crystal  system  method  remark  result
clean molybdenum (110) surface  reaction MoO2Cl2 → MoOCl2* + O* at a full inhibitor layer of hexanethiol (bound by HexSH → C6H13S* + ½ H2; 5.9 per nm²), less one molecule per cell,, slab cell with a surface area of 1.54 nm²  r2SCAN+rVV10  the inhibitors move aside, over an unknown barrier; the reference layer relaxed to a lower form  transition-state Mo-O distance of the reacting pairs, shorter of the two 2.04 Å; reacting Mo-O distance at the transition state (longer of two) 2.29 Å
a-SiO2 with a surface OH coverage of 4.1 per nm²  reaction Mo(MeCp)(CO)2(NO) → Mo(MeCp)(CO)(NO)* + CO (Mo(MeCp)(CO)2(NO) = dicarbonyl(methylcyclopentadienyl)(nitrosyl)molybdenum) at a full inhibitor layer of bis(dimethylamino)dimethylsilane (bound by SiMe2(NMe2)2 + H* → SiC4H12N* + C2H7N; 2.1 per nm²), slab cell with a surface area of 1.45 nm²  r2SCAN+rVV10  an unconfirmed saddle; one patch of a glass that a learned potential made; the slab has a lower form  reacting Mo–O bond distance at the saddle point 2.43 Å; reacting Mo–C bond distance at the saddle point 2.78 Å